First-principles data

According to DFT-r2SCAN, Ba2CaC6O6N6 in R-3 (at 600 K) has a frequency below which phonons contribute 50% of κL of 48 cm^-1 and a frequency below which phonons contribute 90% of κL of 148 cm^-1.